Q: What does LAK on r2SCAN geometries give for an H atom (neighbours Ga at 1.72 Å (which has 2 O), In at 2.07 Å (5 O), In at 2.34 Å (5 O); nearest O at 2.58 and 2.86 Å) at an O vacancy holding one H (charge 0; as H on metal; the missing O was bonded to 3 In; nearest metals Ga at 2.0 Å, In at 2.3 Å, In at 2.3 Å, In at 2.6 Å and In at 3.7 Å) in a-InGaZnO (In:Ga:Zn = 4:1:1) (remark: not checked against measurements; a learned potential made the glass; the structure isn't a minimum in HSE06; it may ionize in a larger cell; this form is never the stable one in HSE06)?
A: The isotropic part of the ¹H hyperfine tensor is 89 MHz, the ¹H hyperfine coupling tensor principal component (smallest in magnitude) is 83.0 MHz, the ¹H hyperfine coupling tensor principal component (intermediate in magnitude) is 85.0 MHz and the largest-magnitude eigenvalue of the ¹H hyperfine matrix is 100 MHz.